Computed values

According to DLPNO-CCSD(T)/CBS//B3LYP-D4 plus ωB97M-V/SMD solvation, the aqueous cleavage of the Si-N bond of SiCl(OH)2-NHSiH3 (a cluster model of nitride with leftover Cl) by HO2⁻ (keeping its O-O bond) (3 further explicit waters, etchant at 1 mol/L, associative path) (remark: this method missed its lab check) has an Int3 adduct free energy vs. free reactants (25 °C) of 11.8 kJ mol⁻¹, a Gibbs free energy of the fourth transition state (Si-N bond cleavage) relative to the separated reactants at 25 °C of 13.4 kJ mol⁻¹ and a free energy of the product complex with respect to the isolated reactants at 25 °C of -31.9 kJ mol⁻¹.
At the PBE0-D3(BJ)/SMD//B3LYP-D4 level, the aqueous cleavage of the Zr-O bond of Zr(OH)3-OZr(OH)3 (a cluster model of ZrO2) by HF (6 further explicit waters, etchant at 1 mol/L, a path on which the metal first binds the new group) (remark: this method missed its lab check; includes the metal's uptake of water; the metal may hold too few waters; forms with a further bridge, which can be much lower, were left out) shows a G_rel of intermediate 3 (bond intact, new non-H2O ligand on metal, zero at separated reactants, 25 °C) of -70.3 kJ mol⁻¹ and a free energy of the product complex with respect to the isolated reactants at 25 °C of -90.1 kJ mol⁻¹.
At the ωB97M-V/C-PCM//B3LYP-D4 level, the aqueous cleavage of the Si-O bond of the silicon oxynitride cluster model Si(NH2)2(OH)-OSiH3 by two HF (3 further explicit waters, etchant at 1 mol/L, its parts already together, associative path) (remark: this method missed its lab check) shows an Int3 adduct free energy vs. free reactants (25 °C) of -75.5 kJ mol⁻¹, a relative Gibbs energy of TS4 (hydrogen transfer, 25 °C, separated reactants taken as zero) of -43.3 kJ mol⁻¹, a free energy of the adduct INT4 relative to the isolated reactants at 25 °C of -54.6 kJ mol⁻¹, a Gibbs free energy of the fifth transition state (Si–O bond cleavage) relative to the separated reactants at 25 °C of -36.7 kJ mol⁻¹ and a free energy of the product complex with respect to the isolated reactants at 25 °C of -93.9 kJ mol⁻¹.
At the ωB97M-V/C-PCM//B3LYP-D4 level, the cleavage of the Si–O bond in the Zr silicate model cluster SiF3-OZr(OH)3 by aqueous HF (3 further explicit waters, etchant at 1 mol/L, associative path) (remark: this method missed its lab check; includes the metal's uptake of water; the metal may hold too few waters; forms with a further bridge, which can be much lower, were left out) shows an Int3 adduct free energy vs. free reactants (25 °C) of -69.9 kJ mol⁻¹, a free energy of the adduct INT4 relative to the isolated reactants at 25 °C of -61.0 kJ mol⁻¹, a Gibbs free energy of the fifth transition state (Si–O bond cleavage) relative to the separated reactants at 25 °C of -42.6 kJ mol⁻¹ and a free energy of the product complex with respect to the isolated reactants at 25 °C of -58.6 kJ mol⁻¹.